DFT results

compound, space group, method, rms displacement of O along the a axis at 298 K [Å], rms displacement of O along the b axis at 298 K [Å], "root mean square atomic displacement (O, ∥ c, 298 K) [Å]"
Lu4Zr3O12, No. 1, DFT (r2SCAN), 0.075, 0.078, 0.079